Calculated properties

Na2Cr3Te2Se4 (C2/m, #12) was studied in r2SCAN, where its EFG tensor eigenvalue Vzz for Na equals -0.51 ×10²¹ V/m², its Na quadrupolar asymmetry parameter ηQ equals 0.42, its size of the Na NMR quadrupolar coupling CQ equals 1.28 MHz, its highest Na NQR frequency equals 0.659 MHz, its EFG tensor eigenvalue Vzz for Te equals -12.8 ×10²¹ V/m² and its Te quadrupolar asymmetry parameter ηQ equals 0.25.
Within r2SCAN, Au3ZnSb2 (I4/mmm, #139) is found to have an EFG tensor eigenvalue Vzz for Zn of -3.50 ×10²¹ V/m², a Zn quadrupolar asymmetry parameter ηQ of 0.00, a size of the Zn NMR quadrupolar coupling CQ of 10.3 MHz, a highest Zn NQR frequency of 3.09 MHz, an EFG tensor eigenvalue Vzz for Sb of -4.10 ×10²¹ V/m² and a Sb quadrupolar asymmetry parameter ηQ of 0.00.